Simulation summary

crystal & symmetry & functional & remark & energy relative to wurtzite [meV atom⁻¹] \\
\hline
AlN & Fm-3m & GGA-PBEsol & doubtful & 103.6 \\